Simulation summary

| Formula | Symmetry | Functional | Bulk modulus [GPa] |
|---|---|---|---|
| tetragonal Y2Bi2Te | P4/nmm | r²SCAN | 57 |
| CuO | C2/c | r²SCAN+U | 115 |